Calculated properties

Crystal	Symmetry	Functional	Calculated energy band gap [eV]
K2Na2TeS	P4mm	HSE06	2.85
Ni2SnTe	P-6m2	HSE06	0.00